Simulation summary

| compound | symmetry | case | theory | remark | result |
|---|---|---|---|---|---|
| BaSrFeBiO₆ | F-43m | at a pressure of 4 GPa | PBEsol | not the ground state; doubtful | density of states within about 0.2 eV of the Fermi energy 0.169 states/eV per atom; spin polarisation in the vicinity of the Fermi level -81.75 % |
| Pb₃Ge₂Si | P3m1 | - | LAK | - | density of states within about 0.2 eV of the Fermi energy 0.130 states/eV per atom |
| CoPtNi | Imm2 | uniaxially strained by +1.5% along [100] | PBEsol | - | density of states within about 0.2 eV of the Fermi energy 0.975 states/eV per atom; ⟨v_F⟩ 3.143 10⁵ m/s; spin polarisation in the vicinity of the Fermi level -61.91 %; largest local magnetic moment (spin contribution) 1.831 μB; ΔE vs. the undeformed cell 2.820 meV per atom; uniaxial stress σ (positive in tension) 4.856 GPa |
| CSi₇ | R3 | -0.8% (0001) biaxial strain | PBE | - | density of states within about 0.2 eV of the Fermi energy 0.132 states/eV per atom; ΔE vs. the undeformed cell 1.385 meV per atom; mean in-plane stress σ_∥ (positive = tensile) -1.673 GPa |
| TaWC₂ | P4/mmm | +1.5% (001) biaxial strain | PBEsol | - | density of states within about 0.2 eV of the Fermi energy 0.406 states/eV per atom; ⟨v_F⟩ 8.219 10⁵ m/s; mean in-plane stress σ_∥ (positive = tensile) 12.68 GPa |
| WAl₂ | Cmmm | lattice parameters set to TiAl₂ values | PBEsol | - | density of states within about 0.2 eV of the Fermi energy 0.720 states/eV per atom |
| La₃PbC | Pm-3m | - | PBE | - | density of states within about 0.2 eV of the Fermi energy 0.526 states/eV per atom; Hill shear modulus 40.15 GPa; Young's modulus (Voigt–Reuss–Hill average) 98.48 GPa; elastic stiffness constant C11 124.4 GPa; elastic stiffness constant C12 27.82 GPa; elastic stiffness constant C44 35.47 GPa |
| zirconium(IV) telluride (ZrTe₂) | - | two-dimensional crystal, -1.5% in-plane biaxial strain | PBE | - | density of states within about 0.2 eV of the Fermi energy 0.361 states/eV per atom |
| GaVSn₂ | R3m | lattice parameters set to GaVGe₂ values | LDA | - | density of states within about 0.2 eV of the Fermi energy 0.699 states/eV per atom; ⟨v_F⟩ 4.404 10⁵ m/s |
| shandite-type Ni₃Sn₂S₂ | - | - | PBE | - | density of states within about 0.2 eV of the Fermi energy 0.499 states/eV per atom |
| PtNi₂ | P2₁/m | spin-paired calculation | LDA | - | density of states within about 0.2 eV of the Fermi energy 2.385 states/eV per atom; E − E(FM start) 32.89 meV per Ni atom |
| Li₂RhAl | F-43m | lattice parameters set to Li₂RhGa values | rev-vdW-DF2 | - | density of states within about 0.2 eV of the Fermi energy 0.337 states/eV per atom; ⟨v_F⟩ 7.731 10⁵ m/s |